Simulation summary

kröhnkite-type Na2Fe(SO4)2·2H2O; r2SCAN+U; V_zz at the S nucleus -1.33 ×10²¹ V/m²; S-site field-gradient asymmetry parameter 0.43; modulus of the sulfur nuclear quadrupole coupling e²Qq/h 2.23 MHz; highest nuclear quadrupole resonance frequency of sulfur 1.15 MHz
cesium lanthanum bismuth selenide (Cs3LaBi2Se6) (C2/m, #12); r2SCAN+rVV10; V_zz at the La nucleus 5.45 ×10²¹ V/m²; La-site field-gradient asymmetry parameter 0.00; modulus of the lanthanum nuclear quadrupole coupling e²Qq/h 27.1 MHz; highest nuclear quadrupole resonance frequency of lanthanum 5.81 MHz; V_zz at the Bi nucleus -2.53 ×10²¹ V/m²; Bi-site field-gradient asymmetry parameter 0.06
SrScBS4 (P2_1/m, #11); r²SCAN; V_zz at the Sr nucleus -3.01 ×10²¹ V/m²; Sr-site field-gradient asymmetry parameter 0.84; modulus of the strontium nuclear quadrupole coupling e²Qq/h 22.2 MHz; highest nuclear quadrupole resonance frequency of strontium 3.48 MHz; V_zz at the Sc nucleus 3.28 ×10²¹ V/m²; Sc-site field-gradient asymmetry parameter 0.80
Ti2Pt2GaAl (P-6m2); r²SCAN; V_zz at the Ti nucleus -3.97 ×10²¹ V/m²; Ti-site field-gradient asymmetry parameter 0.00; modulus of the titanium nuclear quadrupole coupling e²Qq/h 23.7 MHz; highest nuclear quadrupole resonance frequency of titanium 5.08 MHz; V_zz at the Ga nucleus 9.54 ×10²¹ V/m²; Ga-site field-gradient asymmetry parameter 0.00